DFT results

ordered Ba₀.₅Ca₀.₅Se (space group P6₃/mmc)
functional: PBEsol
cell volume per atom: 29.6 Å^3/atom